Calculated properties

1. polar orthorhombic (Pca21) ZrO2 with Sc on 3.12% of the cation sites and H on 1.56% of the anion sites, stress-free, one quasi-random Zr31ScO63H cell, uniform polarization reversal with the polar and spacer layers swapping roles: HSE06 on r2SCAN+rVV10 geometries (remark: the band's highest image may be no saddle; another path to the same state is lower) computed band gap (at the transition state) 5.94 eV
2. diamond-cubic Ge, (S_Ge–B_Ge) defect complex, at the measured lattice, charge 0, spin 1/2, about Cs symmetry, nucleus: Ge with 4 Ge at 2.42 to 2.44 Å, 2.42 Å from the atom with the most spin: DFT-HSE06 site spin magnetisation (Voronoi-cell integration) 0.051 electrons, local s-channel spin population (PAW-sphere projection) 0.001 electrons, N_p↑ − N_p↓ in the atom's PAW sphere 0.013 electrons, d-projected spin magnetization within the atom's PAW sphere 0.005 electrons
3. cubic ordered ZnSe0.25S0.75 in P-43m, Bi_S center, ordered alloy: DD-RSH-CAM (remark: spin-orbit coupling matters here, and is left out; this method missed its lab check) trap level E_t − E_v (2+/+) 0.79 eV, trap depth E_c − E_t (2+/+) 2.92 eV, trap level E_t − E_v (+/0) 1.52 eV, trap depth E_c − E_t (+/0) 2.19 eV, trap level E_t − E_v (0/−) 2.04 eV, trap depth E_c − E_t (0/−) 1.66 eV
4. gaseous Mg(tBu)2, name: bis(tert-butyl)magnesium: binary-encounter-Bethe (BEB) theory on G0W0 levels//ωB97X-D3(BJ) (remark: this method missed its lab check) maximum total electron-impact ionization cross section 28.1 Å²
5. MoH2Cl3···AlH2Cl product complex formed by gas-phase ligand exchange between MoHCl4 and AlH3, spin doublet: ωB97X-V separation of the aluminum and chlorine atoms between which the reaction forms a bond 2.10 Å, Mayer bond order (MBO) of the Al–Cl bond created during the reaction 1.17
6. 4H-SiC, (N_i–N_C) defect complex, at a cubic (k) C lattice site, total spin moment 0 μB in the +2 charge state and 1 μB in the +1 charge state: DFT-r2SCAN (remark: the pair isn't bound at some charges) generalized coordinate change ΔQ, charge states +2/+1 0.78 amu^½ Å, maximum atomic displacement between charge states +2 and +1 0.09 Å
7. amorphous In-Ga-Zn oxide (In:Ga:Zn = 1:1:4), O atom (neighbours Ga at 1.85 Å (which has 4 O), Zn at 1.97 Å (3 O), In at 2.10 Å (5 O); 2.73 Å from the defect) at an O vacancy holding one H (charge +1; as H on metal; the missing O was bonded to 1 In and 2 Zn; nearest metals Zn at 1.7 Å, Zn at 1.7 Å, Zn at 2.8 Å, In at 3.0 Å and In at 3.3 Å): HSE06 on r2SCAN geometries (remark: such values missed their lab check; a learned potential made the glass; includes a lasting rearrangement of the glass) C_Q(¹⁷O) 4.45 MHz, asymmetry parameter η of the electric field gradient tensor 0.83
8. rutile GeO2, (Vac_O–N_O) defect complex, charge 0, spin 1/2, about C2v symmetry, nucleus: Ge with 1 N at 1.88 Å and 5 O at 1.90 to 1.98 Å, 6.25 Å from the atom with the most spin: DFT-HSE06 (remark: this charge is never the stable one; the isotropic part lacks core polarization) ⁷³Ge principal hyperfine coupling constant of smallest magnitude -60.5 MHz, germanium-73 hyperfine tensor eigenvalue with the middle absolute value -60.5 MHz, largest-magnitude principal value of the ⁷³Ge hyperfine tensor -65.0 MHz
9. Ru at a Σ = 11 (113)[1-10] symmetric tilt GB in body-centred cubic Mo, Γ = 1/0.99 atoms/nm²: DFT-PBEsol (remark: the same calculation in r2SCAN missed its lab check) solute binding energy at the most stable site relative to a substitutional site in bulk Mo, negative if bound -1.01 eV
10. SiIN(C(CH3)(NCH(CH3)2))(CH(CH3)2)* on Co/Si-terminated CoSi2(110): rev-vdW-DF2 d_Si–I of the adsorbed species 2.53 Å
11. Sn–O bond scission in Sn(OH)3-OSn(OH)3, a molecular model of SnO2, via acidic hydrolysis with H3O⁺ in water, hydrolysis reaction, 6 additional explicit waters, etchant concentration 1 mol/L: ωB97M-V/SMD//B3LYP-D4 (remark: this method missed its lab check; the change with temperature is unreliable; the metal has fewer neighbors than in many solids, so may react far more easily than its film; the metal may hold too few waters; ωB97M-V's barriers on metals are below measured ones; forms with a further bridge, which can be much lower, were left out) Δ‡G at 80 °C (greatest increase from the reactants or any preceding local minimum) 63.1 kJ mol⁻¹, lg(k/s⁻¹) per bond from Eyring theory at 80 °C and c(etchant) = 1 mol/L 3.5, Δ‡G at 160 °C (greatest increase from the reactants or any preceding local minimum) 64.6 kJ mol⁻¹, lg(k/s⁻¹) per bond from Eyring theory at 160 °C and c(etchant) = 1 mol/L 5.2
12. amorphous Ga-Zn-O with Ga:Zn = 1:1, O atom (neighbours Ga at 1.83 Å (which has 4 O), Zn at 1.87 Å (4 O), Zn at 1.91 Å (4 O)), sample 3, generated by quenching, no defect introduced, smeared by 1 eV, energy axis anchored to the peak position measured for ZnO: r2SCAN with half a core hole (remark: not checked against measurements; a learned potential made the glass) O K-edge absorption cross section at the 1st of 3 peaks 1.27 Mb, peak absorption cross section at the oxygen K edge (2nd peak out of 3) 0.83 Mb, oxygen K-edge X-ray absorption cross section at peak 3 of 3 0.47 Mb
13. amorphous Ga-Zn-O with Ga:Zn = 5:1, Ga atom (bonded to 5 O; 3.70 Å from the defect) at an O vacancy holding one H (charge -1; as H on metal; the missing O was bonded to 3 Ga and 1 Zn; nearest metals Ga at 1.6 Å, Ga at 1.7 Å, Ga at 2.3 Å, Zn at 2.6 Å and Ga at 3.4 Å): DFT-r2SCAN (remark: such values missed their lab check; a learned potential made the glass; metals trap two of the electrons) gallium-71 quadrupolar coupling C_Q 20.6 MHz, asymmetry parameter η of the electric field gradient tensor 0.44
14. amorphous In-Ga-Zn oxide (In:Ga:Zn = 4:1:1), O atom (bonded to 3 In; 3.37 Å from the defect) at an O vacancy (charge 0; the missing O was bonded to 4 In; nearest metals In at 1.9 Å, In at 2.2 Å, In at 2.3 Å, In at 2.7 Å and In at 3.9 Å): DFT-r2SCAN (remark: not checked against measurements; a learned potential made the glass; with the core hole its sign may differ) O 1s binding energy shift in the initial-state approximation, relative to the O mean in the pristine film -0.38 eV, O 1s binding energy shift without final-state effects, relative to the same atom in the absence of the defect 0.14 eV
15. interstitial C near the interface of SiO2 on the polar faces of 4H-SiC (model 3), 1.5 Å into the 4H-SiC from interface 1, the Si face, (0001), of 4H-SiC against SiO2, bonded to 2 C + 1 Si at charge +2, bonded to 1 C + 3 Si at charge -2: TASK (remark: one site in one model; one charge is only metastable; the defect moves or rebonds away from this site; its depth differs with its charge; the same calculation in HSE06 missed its lab check) position of the +2/+1 charge transition level relative to the valence-band maximum of 4H-SiC -0.47 eV
16. amorphous ZnSnO3, reaction Zn-O + HF → Zn-F + H-O of one molecule with one Zn-O bond, at one 2.07 Å bond picked for a low transition state, with the attacked Zn bonded to 4 O, and the leaving O to 3 Zn and 1 Sn at angles of 97°, 111° and 125° to the bond: r2SCAN+rVV10 (remark: a learned potential made the glass; other bonds change too; the molecule falls apart with no barrier; includes a lasting rearrangement of the glass) ΔZPE of reaction (vs. free molecule + bare glass) 0.10 eV
17. Pb adatom on Ir(111): transition-state theory on RPBE with r2SCAN+rVV10's prefactor (remark: the same calculation in r2SCAN+rVV10 missed its lab check on barriers; only a scale, as the barrier is under 3 kT) jump rate per path along the easiest diffusion direction at 25 °C 5.3e+10 s⁻¹, jump rate per path along the easiest diffusion direction at 100 °C 9.3e+10 s⁻¹, jump rate per path along the easiest diffusion direction at 250 °C 1.8e+11 s⁻¹, jump rate per path along the easiest diffusion direction at 400 °C 2.5e+11 s⁻¹
18. Si(111), with one OH on each top Si atom, ordered monolayer of the aminosilane C8H21NSi (O-H* + R-SiMe2(NMe2) → O-SiMe2R* + HNMe2, R = butyl): optB88-vdW on rev-vdW-DF2 geometries (remark: not checked against measurements; a small difference, which magnifies errors) differential reaction energy per molecule from 2.23 to 2.61 molecules/nm² (negative = favorable) -1.2 eV, differential reaction energy per molecule from 2.61 to 3.13 molecules/nm² (negative = favorable) 0.8 eV
19. amorphous Ga-Zn oxide (Ga:Zn = 2:1), Zn atom (bonded to 4 O; 3.15 Å from the defect) at interstitial H (charge +1; as a hydroxyl; nearest metals Ga at 2.4 Å, Ga at 2.6 Å, Zn at 2.6 Å, Ga at 2.6 Å and Zn at 3.2 Å): LAK on r2SCAN geometries (remark: such values missed their lab check; a learned potential made the glass) ⁶⁷Zn C_Q 13.7 MHz
20. Si-N cleavage reaction in silicon nitride wet etching by aqueous H2PO4⁻ (model cluster Si(NH2)F2-N(SiH3)2), associative pathway, 3 additional explicit waters, etchant concentration 1 mol/L: PBE0-D3(BJ)/SMD//B3LYP-D4 (remark: this method missed its lab check; no saddle was found, so a constrained structure stands in for it) relative Gibbs energy of TS1 (Si-O formation, 25 °C, separated reactants taken as zero) 30.1 kJ mol⁻¹
21. bare diamond(100), with symmetric dimers (2×1), Cl atom (in C2H6ClSi; bonded to Si) of reacted SiMe3Cl (split into C2H6ClSi (on C) and CH3 (on C)), at a coverage of 0.99/nm²: r2SCAN+rVV10 (remark: other products may be lower) bonded Cl–Si distance 2.09 Å, vertical distance above the highest heavy atom of the adsorbate-free surface 2.2 Å
22. tetragonal (P42/nmc) ZrO2 with Al on 12.5% of the cation sites and Mo on 6.25% of the cation sites, stress-free, one quasi-random Zr26Al4Mo2O64 cell: DFT-r2SCAN (remark: the same calculation in r2SCAN+rVV10 missed its lab check; the monoclinic phase is strongly distorted; the tetragonal cell is distorted, and is tetragonal only on average) ΔE vs. monoclinic (P2_1/c) 1.3 meV per formula unit
23. monoclinic HfO2, (Sn_Hf–N_O) defect complex, global-minimum configuration found for each charge state: DFT-HSE06 (remark: not checked against measurements) formation energy relative to the unstrained crystal at -1.5% hydrostatic volume strain, charge +1, Fermi energy at the valence band edge 48 meV, formation energy relative to the unstrained crystal at +1.5% hydrostatic volume strain, charge +1, Fermi energy at the valence band edge -50 meV, ΔE_form (-2% biaxial strain, (001) plane, q = +1, E_F at VBM) -92 meV, formation energy change ΔE_form at the VBM for defect charge +1 (uniaxial stress ∥ [100], -1% strain) -9 meV, formation energy change ΔE_form at the VBM for defect charge +1 (uniaxial stress ∥ [100], +1% strain) 11 meV
24. non-crystalline WO3, reaction W-O + HF → W-F + H-O of one molecule with one W-O bond, at one 1.71 Å bond picked for a low transition state, with the attacked W bonded to 5 O, and the leaving O to 1 W: PBE0-D3(BJ) on r2SCAN+rVV10 geometries (remark: a learned potential made the glass; its cells are open ones, with large voids; the attacked bond doesn't fully break; a higher saddle may lie on the way) computed transition-state band gap at Γ 4.39 eV
25. decomposition of SiH2I2* to SiH2I* + I* over silicon-terminated tetragonal MoSi2(112) with preadsorbed molybdenum (19.4 atoms/nm²), lateral cell area: 1.24 nm²: harmonic transition-state theory on rev-vdW-DF2 (remark: this method missed its lab check on clean surfaces' barriers; the surface itself rearranges; the layer rearranges into a lower form than its reference; an adsorbed state may be short-lived; the path may rise further; only an estimate, as no saddle converged; may be too fast, as any rise to the separated fragments isn't counted; a reactant or product has no intact minimum; further bonds break past the saddle) log10 of the reverse rate coefficient in s⁻¹ per surface site at 300 °C, for unit coverages of the reacting species -21.6
26. amorphous In-Ga-Zn oxide (In:Ga:Zn = 3:2:1), Ga atom (with a share of the trapped electrons; neighbours O at 1.90, 1.92 and 2.12 Å; nearest metal Zn at 2.34 Å; 1.74 Å from the defect) at an O vacancy (charge 0; the missing O was bonded to 1 In, 1 Ga and 2 Zn; nearest metals Ga at 1.7 Å, Zn at 2.0 Å, In at 2.4 Å, Zn at 2.5 Å and Ga at 3.2 Å): r2SCAN ΔSCF (remark: not checked against measurements; a learned potential made the glass) gallium 2p core-level binding energy minus its mean value in the film without defects -0.56 eV
27. monoclinic InGaZnO4 in P2/m, Rh_Ga center, Ga and Zn ordered in rows, charge -1, spin 1/2, about Cs symmetry, nucleus: O with 2 Zn at 1.92 Å, 1 Ga at 1.96 Å and 1 Rh at 2.25 Å, 2.25 Å from the atom with the most spin: r2SCAN on HSE06 geometries (remark: in a test radical the isotropic part was over 25% off the all-electron value) isotropic ¹⁷O hyperfine constant A_iso -78.7 MHz, ¹⁷O anisotropic HFCC A_aniso (A∥ = A_iso + 2A_aniso) -15.8 MHz
28. cubic ordered In0.25Al0.75As in P-43m, Cu_i center, ordered alloy: r2SCAN with HSE06 band edges (remark: a lower state may be missing) most positive thermodynamically stable charge state 1 e, minimum stable charge state -1 e
29. missing oxygen atom near the interface of o-Hf0.5Zr0.5O2(100) on a-SiO2, 0.7 Å into orthorhombic Hf0.5Zr0.5O2 from interface 1, site bonded to 1 Hf + 1 Zr: DFT-HSE06 (remark: one site in one model; a lower state of another sort isn't counted; this method missed its lab check) CTL (+2/+1) relative to the o-Hf0.5Zr0.5O2 VBM 4.43 eV, depth of the (+2/+1) trap level below the conduction band edge of orthorhombic Hf0.5Zr0.5O2 1.14 eV, thermodynamic charge-state transition energy (+2/+1) measured from the valence band top of amorphous SiO2 5.00 eV, energy from the +2/+1 transition level up to the amorphous SiO2 CBM 2.47 eV
30. bare Ta(110) surface, ordered monolayer of the carboxylic acid C7H6O2 (R-COOH → RCOO* + ½ H2, R = phenyl), 5.21 molecules/nm², 2 per cell: rev-vdW-DF2 (remark: not checked against measurements) work function of the bare surface 5.01 eV
31. reaction Al(C2H5)* → Al* + C2H5* on Al/Cu-terminated η2-CuAl(001) (axes b < c < a): rev-vdW-DF2 (remark: this method missed its lab check) intrinsic activation energy of the surface step, from the adsorbed reactant 0.32 eV
32. β-Si3N4(0001) with 6.0 NH2 and 6.0 NH per nm², gain peak (mostly the bend of NH bonded to Hf and Si) in the infrared difference spectrum (after less before, reacting groups only, field normal to the surface, 20 cm-1 line width) of the step N-H* + N-HfCl3* → (N)2HfCl2* + HCl (earlier: HfCl4 binds at N-H and loses Cl as HCl), 1.5 nm² cell: r2SCAN+rVV10 (remark: not checked against measurements; the product may have lower forms) per-cell gain in infrared absorption intensity, given as that of one equally tall line 14 km/mol